We ran HISS on the As1 Fr1 K2(110) surface (Fm3̄m) (5.9 Å thick layer) (remark: doubtful: it includes the strain energy of another functional's geometry) and found that its γ_surf is 0.15 J m⁻².

When the Fe1 Ir1 Pt6(100) surface (I4/mmm) (9.6 Å thick layer) is calculated with DFT (r2SCAN), the γ_surf is 2.32 J m⁻².

We ran DFT (LDA) on the Co4 Cu1(0001) surface (R3̄m) (10.1 Å thick layer) (remark: doubtful: it includes the strain energy of another functional's geometry) and found that its γ_surf is 2.83 J m⁻².

When the (11-20) surface of Pt2Ni3Sn4 (P3m1) (6.2 Å film) is calculated with PET-OMat-S (machine-learned potential), the γ_surf is 1.00 J m⁻².

When the (100) surface of Nb2CuSi2 (Immm) (7.3 Å film) is calculated with r²SCAN+SOC, the γ_surf is 2.50 J m⁻².

We ran DFT (PBEsol) on the Cd1 Ge1 S4 Tl2(100) surface (I4̄2m) (7.7 Å thick layer) and found that its γ_surf is 0.18 J m⁻².

When the Fe4 Ni1 Pd4(001) surface (I4/mmm) (5.4 Å thick layer) is calculated with hybrid DFT (HSE06) (remark: doubtful: it includes the strain energy of another functional's geometry), the γ_surf is 1.58 J m⁻².

When the Nb1 Sn2(001) surface (I4/mmm) (13.9 Å thick layer) is calculated with PET-OMat-S (machine-learned potential), the γ_surf is 0.82 J m⁻².

We ran DFT (PBEsol) on the Al1 N1 Zr3(110) surface (Cmcm) (6.4 Å thick layer) and found that its γ_surf is 2.21 J m⁻².

When the (100) surface of NaLiZnO2 (C2/m) (21.1 Å film) is calculated with hybrid DFT (HSE06), the γ_surf is 0.48 J m⁻².

When the Ga2 Mo1 Nb2(101) surface (P4/mbm) (7.8 Å thick layer) is calculated with hybrid DFT (HSE06) (remark: doubtful: it includes the strain energy of another functional's geometry), the γ_surf is 2.48 J m⁻².

We ran r²SCAN+SOC on the Ca1 Hf2 Ir2(100) surface (I4/mmm) (8.8 Å thick layer) and found that its γ_surf is 1.69 J m⁻².

When the (100) surface of EuGa2Al2 (I4/mmm) (6.3 Å film) is calculated with DFT (r2SCAN), the γ_surf is 1.03 J m⁻².

When the (101) surface of WNi4 (I4/m) (11.9 Å film) is calculated with r²SCAN+rVV10, the γ_surf is 3.47 J m⁻².

When the Nb2 Ta8 Zr1(001) surface (C2/m) (7.1 Å thick layer) is calculated with hybrid DFT (HSE06) (remark: doubtful: it includes the strain energy of another functional's geometry), the γ_surf is 2.71 J m⁻².

We ran PET-OMat-S (machine-learned potential) on the (010) surface of Ca3Al2Ge4 (C2/m) (4.1 Å film) and found that its γ_surf is 0.80 J m⁻².

When the Al2 Ga1 Ru3(010) surface (Cmmm) (6.3 Å thick layer) is calculated with HSE03 (remark: doubtful: it includes the strain energy of another functional's geometry), the γ_surf is 2.45 J m⁻².

We ran DFT (r2SCAN) on the (010) surface of CaY5Se6 (C2/m) (18.1 Å film) and found that its γ_surf is 0.99 J m⁻².

We ran PBEsol+D3 on the Ba2 Se1 Te1(112̄0) surface (R3̄m) (19.0 Å thick layer) (remark: doubtful: it includes the strain energy of another functional's geometry) and found that its γ_surf is 0.74 J m⁻².

When the Mn1 Pd4 Ti3(110) surface (P4/mmm) (8.7 Å thick layer) is calculated with vdW-DF3-opt1 (remark: doubtful: it includes the strain energy of another functional's geometry), the γ_surf is 2.05 J m⁻².

We ran DFT (LDA) on the Cd1 Cl2 F2 Rb2(100) surface (I4/mmm) (6.9 Å thick layer) (remark: doubtful: it includes the strain energy of another functional's geometry) and found that its γ_surf is 0.44 J m⁻².

When the Al2 Cu1 Ni2 Ti1(010) surface (Amm2) (4.2 Å thick layer) is calculated with hybrid DFT (HSE06) (remark: doubtful: it includes the strain energy of another functional's geometry), the γ_surf is 1.59 J m⁻².

We ran r²SCAN+rVV10 on the Al2 Fe1 Sc1(110) surface (P4/mmm) (6.2 Å thick layer) and found that its γ_surf is 1.68 J m⁻².

When the Ag1 Cu1 O2(001) surface (P2₁/c) (12.0 Å thick layer) is calculated with HISS+SOC (remark: doubtful: it includes the strain energy of another functional's geometry), the γ_surf is 1.66 J m⁻².